crystal	symmetry	case	functional	calculated band gap [eV]	measured
ceria (CeO2)	Fm-3m	(111) surface, 6.2 Å film	optB88-vdW	1.1	bulk CeO2 (Fm-3m): band gap = 3.19 eV